Computed values

Formula	System	Method	Remark	Result
gas-phase abstraction Sc(MeCp)3 + H → Sc(cyclo[C(CH2)CHCHCHCH])(MeCp)2 + H2	-	ωB97X-D3(BJ)	-	activation entropy at 298 K and 1 bar (from separated reactants, doublet path) -107.0 J/(mol K); zero-point contribution to the activation enthalpy (from separated reactants, doublet path) -1.6 kJ/mol
Q³ α-cristobalite SiO2(101) surface (4.9 SiOH nm⁻²)	band of the C-H stretch of CH bonded to two C and Hf (5 modes per cell) at the reacting site before the step O-Hf(C5H5)(NMe2)2* → O-HfH(C5H5)(NMe2)* + MeN=CH2 (earlier: HfCp(NMe2)3 binds at O-H and loses NMe2 as HNMe2), 1.6 nm² per periodic cell	r²SCAN+rVV10	such values missed their lab check in r2SCAN+rVV10	harmonic wavenumber (intensity-weighted mean) 3227 cm-1; anharmonic wavenumber (Morse estimate) 3102 cm-1; harmonic wavenumber with D in place of H 2397 cm-1
HfO2(-111) (monoclinic, hydroxylated, terminal OH 2.3/nm², bridging OH 2.3/nm²)	band of the bend of OH bonded to two Hf (mixed with the Hf-O stretch of OH bonded to two Hf; the 2nd highest in wavenumber of 3 such; one mode per cell) at the reacting site before the step O-HfCl3* + H2O → O-HfCl2(OH)* + HCl (earlier: HfCl4 binds at O-H and loses Cl as HCl), 1.3 nm² per periodic cell	rev-vdW-DF2	not checked against measurements; less sure, as it couples to atoms that were held	infrared intensity (per cell, field normal to the surface) 0.2 km/mol
pair of neutral Cr and Mo atoms in vacuum	spin-polarized (unrestricted), lowest state found	scalar-relativistic r²SCAN	spin-contaminated, so the true ground state's may differ	net number of unpaired spins (1.8 Å apart) 0.00; net number of unpaired spins (2 Å apart) 0.00